tin(II) oxide carbodiimide in Pccn, no. 56; HSE06 with spin–orbit coupling; S_undoped(900 K) with DOS scattering: 215 μV/K
BeP2 in P21/c; HSE06 with spin–orbit coupling; S_undoped(900 K) with DOS scattering: 18 μV/K
orthorhombic tantalum nickel selenide; r²SCAN with spin–orbit coupling (remark: The undoped crystal's own electrons and holes change the coefficient by 10 μV/K or more up to 10²⁰ per cm³ at 300 K, up to 10²¹ at 600 K and up to 10²¹ at 900 K, and the second set's often at heavier doping and lower temperature too. Those values, of which some even have their sign reversed, hang on the overlap, and on giving electrons and holes the same relaxation time. r2SCAN can close a real gap); S_undoped(300 K) with DOS scattering: 8 μV/K
BiP5 in P2_1/m, no. 11; r²SCAN with spin–orbit coupling (remark: The undoped crystal's own electrons and holes change the coefficient by 10 μV/K or more up to 10²⁰ per cm³ at 300 K, up to 10²⁰ at 600 K and up to 10²⁰ at 900 K, and the second set's often at heavier doping and lower temperature too. Those values, of which some even have their sign reversed, hang on the overlap, and on giving electrons and holes the same relaxation time. r2SCAN can close a real gap. HSE06 gives these bands no gap); S_undoped(300 K) with DOS scattering: 9 μV/K
tungsten diselenide in P-6m2, no. 187; HSE06 with spin–orbit coupling; S_undoped(600 K) with DOS scattering: -31 μV/K; S_undoped(900 K) with DOS scattering: 115 μV/K
B6Cr2Th in Immm, no. 71; HSE06 with spin–orbit coupling; S_undoped(300 K) with DOS scattering: 4 μV/K; S_undoped(600 K) with DOS scattering: 3 μV/K; S_undoped(900 K) with DOS scattering: 0 μV/K
indium monosulfide in P-6m2, no. 187; r²SCAN with spin–orbit coupling; S_undoped(600 K) with DOS scattering: -995 μV/K
HfS5Sr2Zn in Cmc2_1, no. 36; r²SCAN with spin–orbit coupling; S_undoped(600 K) with DOS scattering: -826 μV/K
GeSSb in Pnna, no. 52; HSE06 with spin–orbit coupling; S_undoped(900 K) with DOS scattering: -957 μV/K
sulvanite-type copper vanadium telluride; HSE06 with spin–orbit coupling; S_undoped(600 K) with DOS scattering: 797 μV/K; S_undoped(900 K) with DOS scattering: 547 μV/K
ScNiSi3 in Cmmm; r²SCAN with spin–orbit coupling (remark: The undoped crystal's own electrons and holes change the coefficient by 10 μV/K or more up to 10²¹ per cm³ at 300 K, up to 10²¹ at 600 K and up to 10²¹ at 900 K, and the second set's often at heavier doping and lower temperature too. Those values hang on the overlap, and on giving electrons and holes the same relaxation time); S_undoped(300 K) with DOS scattering: 0 μV/K; S_undoped(600 K) with DOS scattering: 0 μV/K; S_undoped(900 K) with DOS scattering: 0 μV/K
InScSe3 in Cmc2_1, no. 36; HSE06 with spin–orbit coupling; S_undoped(600 K) with DOS scattering: 129 μV/K